{"formula": "Ru2CoSi", "sg": "#216", "xc": "optPBE-vdW", "remark": "without LO-TO splitting", "top optical phonon [cm⁻¹]": 229}
{"formula": "BaCd2", "sg": "#191", "xc": "PET-OMAD-S (machine-learned potential)", "remark": "without LO-TO splitting", "top optical phonon [cm⁻¹]": 108}
{"formula": "Cr5Co", "sg": "#65", "xc": "PET-OMat-S (machine-learned potential)", "remark": "without LO-TO splitting", "top optical phonon [cm⁻¹]": 309}
{"formula": "magnesium hafnate", "sg": "#148", "xc": "MACE-MPA-0 (machine-learned potential)", "remark": "without LO-TO splitting", "top optical phonon [cm⁻¹]": 633}
{"formula": "FeB2", "sg": "P6/mmm", "xc": "DFT (PBEsol)", "remark": "without LO-TO splitting", "top optical phonon [cm⁻¹]": 809}
{"formula": "ZrNbO4", "sg": "Pmmm", "xc": "SevenNet-0 (machine-learned potential)", "remark": "without LO-TO splitting", "top optical phonon [cm⁻¹]": 627}
{"formula": "Na3CaYTe4", "sg": "#215", "xc": "PET-OMat-S (machine-learned potential)", "remark": "without LO-TO splitting", "top optical phonon [cm⁻¹]": 217}
{"formula": "PbNi2F6", "sg": "#162", "xc": "SevenNet-l3i5 (machine-learned potential)", "remark": "without LO-TO splitting", "top optical phonon [cm⁻¹]": 445}
{"formula": "Al2W2O7", "sg": "#12", "xc": "MACE-MPA-0 (machine-learned potential)", "remark": "doubtful: it relaxed to a cell whose proportions differ from the given one's by over 8%; without LO-TO splitting", "top optical phonon [cm⁻¹]": 790}
{"formula": "Fe7Pd2", "sg": "#164", "xc": "EAM (force field)", "remark": "without LO-TO splitting", "top optical phonon [cm⁻¹]": 270}
{"formula": "K2LiSb", "sg": "#63", "xc": "PET-MAD-S 1.6 (machine-learned potential)", "remark": "without LO-TO splitting", "top optical phonon [cm⁻¹]": 457}
{"formula": "Ca2PtAu", "sg": "Amm2", "xc": "r2SCAN meta-GGA", "remark": "without LO-TO splitting", "top optical phonon [cm⁻¹]": 207}